crystal & symmetry & system & theory & remark & theoretical E$_{g}$^dir [eV] & lab value \\
\hline
tungsten trioxide & #63 & - & HSE06@PBE & - & 3.017 & WO3 (P21/c): smallest direct gap = 3.5 eV (direct optical gap, photoelectrochemical) \\
V$_{2}$MoO$_{8}$ & - & atomically thin sheet, -0.5% uniaxial strain along the shortest lattice vector & rSCAN & - & 2.078 & - \\
In$_{4}$Ga$_{4}$S$_{3}$Se$_{5}$ & #156 & sheared by +6.75% between the [1-100] and [0001] axes & HSE06@PBE & doubtful: the cell's symmetry or starting geometry may have kept it from a lower structure & 1.201 & - \\
aluminum nitride & - & using the GaN cell parameters & PBE0@PBE & - & 5.464 & unstrained AlN (2H, P63mc): band gap = 6.2 eV (300 K) \\